Calculated properties

Compound	System	Theory	Remark	lg(r_net / s⁻¹) per site, competing pathways excluded, T = 150 °C	lg(r_net / s⁻¹) per site, competing pathways excluded, T = 250 °C	lg(r_net / s⁻¹) per site, competing pathways excluded, T = 350 °C
bare TiN(100)	reaction AlHMe2 → C2H6Al* + H* (by C-H scission, on the surface's metal atoms; AlHMe2 = hydridodimethylaluminium) at a full inhibitor layer of aniline (bound by aniline → C6H6N* + ½ H2; 4.5 per nm²), less one molecule per cell,, 1.78 nm² cell, gas at 10 Pa	transition-state theory on optB88-vdW//r2SCAN+rVV10	not checked against measurements; assumes that the H is carried off; with estimated vibrations	-14.3	-9.0	-6.1
2×1 reconstruction of Si(100) with one NH2 and one H coadsorbed on each dimer and NH2 at the same end of every dimer in a row	reaction Ru(tmm)(CO)3 → Ru(tmm)(CO)2* + CO (Ru(tmm)(CO)3 = tricarbonyl(trimethylenemethane)ruthenium) at a full inhibitor layer of butanethiol (bound by BuSH + NH2* → C4H9S* + NH3; 3.4 per nm²), 1.18 nm² periodic slab, gas held at 10 Pa	transition-state theory on optB88-vdW//r2SCAN+rVV10	not checked against measurements; a higher saddle may lie on the way; with estimated vibrations	-20.0	-16.2	-13.6